Simulation summary

When orthorhombic Ir5Sc (Cmmm) is calculated with r2SCAN, the resistivity × MFP, worst axis is 12.9 ×10⁻¹⁶ Ω m².

We ran r2SCAN+rVV10 on monoclinic PbInBa2P (P21/m) and found that its volume is 37.0 Å3/atom.

We ran HSE06 with spin–orbit coupling on tetragonal SnCdCuAgSe4 (I-4) and found that its electron effective mass along the lightest direction is 0.084 m0, its maximum electron effective mass m*_e,max over all directions is 0.11 m0, its electron effective mass m_n* (density of states) is 0.081 m0, its effective DOS N_c (T = 300 K) is 5.8e+17 cm⁻³, its m_h* is 0.63 m0 and its minimum hole effective mass over all directions is 0.57 m0.

When rhombohedral TcGd6O12 (R-3) is calculated with r2SCAN shifted to the HSE06 gap, the ordinary index n_o at 589 nm (E ⊥ c) is 2.33 and the refractive index along the c axis at 589 nm is 2.29.